KC (I41/acd) / DFT (PBEsol) / shear modulus (Hill average) 8.76 GPa / Young's modulus (Hill average) 23.17 GPa / elastic constant C11 33.18 GPa / elastic constant C12 17.23 GPa / elastic constant C13 14.07 GPa
C2PbV4Zn (P-6m2, No. 187) / MACE-MPA-0 (machine-learned potential) / shear modulus (Hill average) 67.47 GPa / Young's modulus (Hill average) 177.3 GPa / elastic constant C11 271.5 GPa / elastic constant C12 109.2 GPa / elastic constant C13 111.7 GPa / elastic constant C33 226.5 GPa
B1 aluminum nitride / DFT (PBEsol) / shear modulus (Hill average) 228.4 GPa / Young's modulus (Hill average) 531.6 GPa / elastic constant C11 455.7 GPa / elastic constant C12 167.2 GPa / elastic constant C44 310.9 GPa; vs measured: AlN (P63mc): shear modulus = 131 GPa (ceramic, average over several tests, plate impact tests), Young's modulus = 345 GPa (298 K)
BrClLi6O2 (P4/mmm, No. 123) / PBEsol+D3(BJ) / shear modulus (Hill average) 46.60 GPa / Young's modulus (Hill average) 110.4 GPa / elastic constant C11 111.8 GPa / elastic constant C12 33.04 GPa / elastic constant C13 31.73 GPa
CdMg4O5 (I-4m2) / PET-OMat-S (machine-learned potential) / shear modulus (Hill average) 41.80 GPa / Young's modulus (Hill average) 111.2 GPa / elastic constant C11 182.7 GPa / elastic constant C12 47.50 GPa / elastic constant C13 94.94 GPa / elastic constant C33 139.4 GPa
BGaNP (P3m1, No. 156), at the lattice parameters of InBNP / DFT (PBEsol) / shear modulus (Hill average) 92.23 GPa / Young's modulus (Hill average) 194.7 GPa / elastic constant C11 223.4 GPa / elastic constant C12 12.93 GPa / elastic constant C13 -6.69 GPa / elastic constant C33 212.0 GPa
CoNiPdPtSi8 (R3m, No. 160) / PET-OMat-S (machine-learned potential) / shear modulus (Hill average) 34.95 GPa / Young's modulus (Hill average) 97.04 GPa / elastic constant C11 197.8 GPa / elastic constant C12 115.8 GPa / elastic constant C13 119.3 GPa / elastic constant C33 198.2 GPa
Ag (Fm-3m) / CHGNet 0.3.0 (machine-learned potential) / shear modulus (Hill average) 16.84 GPa / Young's modulus (Hill average) 46.96 GPa / elastic constant C11 87.56 GPa / elastic constant C12 66.97 GPa / elastic constant C44 23.42 GPa / Poisson's ratio (Hill average) 0.394; vs measured: shear modulus = 27 GPa (approximate), Young's modulus = 75 GPa (293 K), C11 = 122 GPa (cubic, 298 K), C12 = 93 GPa (single crystal, 300 K), C44 = 46 GPa (fcc, single crystal), Poisson's ratio = 0.37 (fcc, annealed)
BaO6PbTi2 (Fm-3m, No. 225) / MACE-MPA-0+D3(BJ) (machine-learned potential) / shear modulus (Hill average) 100.6 GPa / Young's modulus (Hill average) 254.0 GPa / elastic constant C11 293.4 GPa / elastic constant C12 120.0 GPa / elastic constant C44 111.1 GPa / Poisson's ratio (Hill average) 0.262
FeMnNb2 (P4/mmm, No. 123) / MACE-MPA-0 (machine-learned potential) / shear modulus (Hill average) 70.19 GPa / Young's modulus (Hill average) 189.3 GPa / elastic constant C11 326.8 GPa / elastic constant C12 158.7 GPa / elastic constant C13 150.8 GPa / elastic constant C33 302.5 GPa
Sr2ZrTiO6 (P4/mbm) / rigid-ion Morse (force field) / shear modulus (Hill average) 97.42 GPa / Young's modulus (Hill average) 243.8 GPa / highest zone-centre vibration of the computed cell 948.9 cm⁻¹ / energy relative to the I4/m order 9.460 meV/atom / Poisson's ratio (Hill average) 0.252 / longitudinal speed of sound in a polycrystal 7.515 km/s
W3CrO12 (P4/mmm) / SevenNet-l3i5 (machine-learned potential) / shear modulus (Hill average) 92.98 GPa / Young's modulus (Hill average) 233.4 GPa / elastic constant C11 430.1 GPa / elastic constant C12 -11.58 GPa / elastic constant C13 24.41 GPa / elastic constant C33 505.0 GPa
CdHgSe2 (P-4m2, No. 115) / DFT (PBEsol) / shear modulus (Hill average) 14.63 GPa / Young's modulus (Hill average) 40.11 GPa / elastic constant C11 76.71 GPa / elastic constant C12 32.71 GPa / elastic constant C13 46.37 GPa / elastic constant C33 62.07 GPa
cubic barium titanate / MACE-MPA-0 (machine-learned potential) / shear modulus (Hill average) 104.8 GPa / Young's modulus (Hill average) 261.5 GPa / elastic constant C11 285.3 GPa / elastic constant C12 115.9 GPa / elastic constant C44 120.9 GPa / Poisson's ratio (Hill average) 0.247; vs measured: Young's modulus = 120 GPa (cubic, ceramic, above Tc), C11 = 214 GPa (cubic), C12 = 140 GPa (cubic), C44 = 108 GPa (cubic, single crystal, paraelectric phase); BaTiO3 (tetragonal, P4mm): shear modulus = 67 GPa (polycrystal, 293 K, isotropic average from single-crystal data), Poisson's ratio = 0.332 (293 K, polycrystal average from single-crystal data)
Al3GaO12Zn6 (Cm, No. 8) / MACE-MPA-0 (machine-learned potential) / shear modulus (Hill average) 53.06 GPa / Young's modulus (Hill average) 143.6 GPa
B2NP (P-6m2, No. 187) / vdW-DF-C09 / shear modulus (Hill average) 54.36 GPa / Young's modulus (Hill average) 139.3 GPa / elastic constant C11 451.8 GPa / elastic constant C12 236.2 GPa / elastic constant C13 0.29 GPa / elastic constant C33 61.20 GPa